compound & space group & case & functional & remark & result \\
\hline
MgZnIn$_{4}$O$_{8}$ & F-43m, No. 216 & - & DFT-r2SCAN & - & formation energy per atom -1.98 eV/atom \\
ordered W$_{0.75}$Mo$_{0.25}$Si$_{2}$(0 1 0) surface & Immm, No. 71 & 3.9 Å slab & DFT-PBE & - & work function 4.50 eV \\
LuThAl$_{6}$ & P-6m2, No. 187 & - & DFT-PBEsol & - & mean atomic volume 19.7 Å3/atom \\
Cs2HF & R-3m & (11-20) surface, 4.3 Å film & r2SCAN+D3(BJ) & - & VBM depth below vacuum 3.24 eV \\
ordered Ge$_{0.5}$Si$_{0.5}$O$_{2}$(1 1 0) surface & C222$_{1}$, No. 20 & 10.0 Å slab & HSE06@PBE & - & calculated smallest direct gap 5.748 eV \\
ordered Rb$_{0.5}$K$_{0.5}$Bi$_{2}$ & I-4m2, No. 119 & - & PET-MAD-S 1.6 (machine-learned potential) & doubtful & energy relative to the composition-weighted average of KBi$_{2}$ and RbBi$_{2}$ in their Fd-3m forms 1.789 meV atom⁻¹ \\
Y$_{2}$AlSi$_{2}$(1 0 0) surface & Immm, No. 71 & 4.1 Å slab & DFT-PBEsol & - & γ$_{surf}$ 1.46 J m⁻² \\
IrPd$_{2}$NiSi$_{2}$(11-20) surface & P3m1, No. 156 & 4.0 Å slab & PET-OMat-S (machine-learned potential) & - & γ$_{surf}$ 1.53 J m⁻² \\